Simulation summary

When a Ga atom (bonded to 4 O at 1.83 to 1.93 Å) in amorphous Ga-Zn oxide (Ga:Zn = 2:1) (defect-free, quenched sample 6) is calculated with r²SCAN (remark: such values missed their lab check; a learned potential made the glass), the quadrupole coupling C_Q of ⁷¹Ga is 19.5 MHz and the field-gradient asymmetry η is 0.56. When a Ga atom (bonded to 4 O; 3.65 Å from the defect) at an O vacancy holding one H (charge +1; as H on metal; the missing O was bonded to 2 Ga and 1 Zn; nearest metals Ga at 1.8 Å, Zn at 2.1 Å, Ga at 2.8 Å, Zn at 2.9 Å and Ga at 3.2 Å) in gallium zinc oxide (amorphous, 1 Ga per 1 Zn) is calculated with r²SCAN (remark: such values missed their lab check; a learned potential made the glass), the quadrupole coupling C_Q of ⁷¹Ga is 12.2 MHz and the field-gradient asymmetry η is 0.86. When a Ga atom (bonded to 4 O at 1.84 to 1.90 Å) in amorphous oxide with a metal composition of In:Ga:Zn = 1:4:1 (defect-free, quenched sample 6) is calculated with HSE06 on r²SCAN geometries (remark: such values missed their lab check; a learned potential made the glass), the quadrupole coupling C_Q of ⁷¹Ga is -20.2 MHz. When a Ga atom (bonded to 4 O; 3.63 Å from the defect) at an O vacancy (charge 0; the missing O was bonded to 3 Ga; nearest metals Ga at 1.4 Å, Ga at 1.7 Å, Ga at 2.1 Å, Ga at 3.1 Å and Ga at 3.6 Å) in indium gallium oxide (amorphous, 1 In per 5 Ga) is calculated with HSE06 on r²SCAN geometries (remark: such values missed their lab check; a learned potential made the glass), the quadrupole coupling C_Q of ⁷¹Ga is 19.9 MHz.